{"formula": "Cu₂ZnCr₈TiS₁₆", "sg": "P-4m2", "xc": "DFT (r2SCAN)", "volume per atom [Å³/atom]": 17.7}